diamond(111) covered by Ag3Sb; r²SCAN; interfacial energy γ 4.00 J m-2